DFT results

When the (11-20) surface of GaAlSe3 (R3c) (12.9 Å film) is calculated with hybrid DFT (HSE06) (remark: doubtful: the cells may differ in a second way, such as a distortion that only some of them made, so their differences needn't come from the stated change), the theoretical minimum vertical band gap is 1.867 eV. When a sheet of SSeSi (P2_1/c) (1-layer slab) is calculated with r²SCAN+D3(BJ), the theoretical minimum vertical band gap is 3.389 eV. We ran hybrid DFT (HSE06) on the (100) surface of BaSe2S (P-421m) (10.6 Å film) and found that its theoretical minimum vertical band gap is 2.039 eV. We ran hybrid DFT (HSE06) on a (11-20) film of HfTe (approximately 7 Å thick) and found that its theoretical minimum vertical band gap is 0.267 eV.